r2SCAN meta-GGA predicts that an O atom (bonded to 2 In and 2 Zn; 3.20 Å from the defect) at interstitial H (charge +1; as a hydroxyl; nearest metals Ga at 2.4 Å, In at 2.6 Å, In at 2.8 Å, Zn at 2.9 Å and Ga at 3.1 Å) in InGaZnO4 (amorphous, quench rate = 270 K/ps) (remark: such values missed their lab check; a learned potential made the glass) has a ¹⁷O C_Q of -2.34 MHz and an asymmetry η_Q of the quadrupole coupling tensor of 0.62.
rev-vdW-DF2//r2SCAN+rVV10 predicts that BCl3 on the 2×1 reconstructed Si(100) surface terminated by one H per dimer atom (molecularly adsorbed at 0.85 per nm²) (remark: not checked against measurements) has an adsorption energy E_ads (negative = exothermic) of -0.26 eV.
ωB97M(2)//PBE0-D3(BJ) gives the gas-phase reaction AlI2 → AlI + I (remark: not checked against measurements) an enthalpy of bond dissociation at 298 K of 152.0 kJ mol⁻¹.
PBE0-D3(BJ)//ωB97X-D3(BJ) gives the gas-phase dissociation Ti(NMe2)2(OH) → Ti(NMe2)2 + OH (remark: not checked against measurements) a dissociation energy at 0 K of 5.10 eV.
harmonic transition-state theory on optB88-vdW//rev-vdW-DF2 predicts that the reaction Ru(EtCp)2* + H* → Ru(EtCp)* + EtCpH* on Ru(10-15) (EtCpH: 1-ethylcyclopentadiene) (remark: the same calculation in rev-vdW-DF2 missed its lab check on barriers; the saddle is only one stage's, and another may be higher; DFT didn't follow the whole path) has a lg(k_f/s⁻¹) at 200 °C, site-normalised, unit coverages of 0.1, a lg(k_f/s⁻¹) at 300 °C, site-normalised, unit coverages of 2.1, a lg(k_f/s⁻¹) at 400 °C, site-normalised, unit coverages of 3.6 and a log10 of the backward rate constant in site⁻¹ s⁻¹ at 300 °C and unit coverages of -13.3.
DD-r2SCAN predicts that substitutional N on the O site (N_O) in monoclinic HfO2 [P2_1/c] (O site surrounded by 3 Hf atoms averaging 2.08 Å away, m_tot(q = +2) = 1 μB, m_tot(q = +1) = 0 μB, q = +2 not in its ground-state configuration) (remark: one charge is never the lowest (negative U)) has a trap level E_t − E_v (+/2+) of 2.06 eV and a trap depth E_c − E_t (+/2+) of 4.52 eV.
DFT (PBEsol) predicts that wurtzite GaN doped with Be on 12.5% of cation sites and charge-compensated by vacancies on 4.17% of the N sites (zero stress, one Ga42Be6N46 special quasirandom structure (SQS)) (remark: the same calculation in r2SCAN+rVV10 missed its lab check) has a high-frequency dielectric constant perpendicular to the c axis of 5.79 and a high-frequency dielectric constant parallel to the c axis of 5.94.
a mean-field microkinetic model on rev-vdW-DF2 (worse than guessing on published processes) predicts that thermal ALD of NiAl on Al/Ni-terminated NiAl(110) from NiCl2, then AlI3, then H2 (doses: 10 Pa for 2 s then 100 Pa for 10 s then 100 Pa for 10 s, with 5 s purges) (remark: this model missed its lab check; growth from the precursor alone may be false; a dose's limit may be the assumed depth at some temperatures) has a lower limit of the ALD temperature window (scanned from 50 to 400 °C) of 400 °C and an ALD process window, max. temperature (50–400 °C scanned) of 400 °C.